crystal, case, method, TS C···H distance (bond cleavage) [Å], "rigid-slab imaginary frequency at the first-order saddle point, given as a positive number [cm^-1]", net Bader charge of the adsorbate at the transition state [e], ΔZPE‡ (forward) [eV]
the reaction Ru(Me-amd)2* → Ru(CH3NC(CH3)NCH2)(Me-amd)* + H* on Ru(10-11), "Me-amd: N,N'-dimethylacetamidinate", rev-vdW-DF2, 1.54, 923, -0.87, -0.16